DFT results

| compound | space group | case | theory | density of states within about 0.2 eV of the Fermi energy [states/eV per atom] |
|---|---|---|---|---|
| CaInMg | P4/nmm, tetragonal | (100) face, t_film = 4.4 Å | DFT (PBEsol) | 0.759 |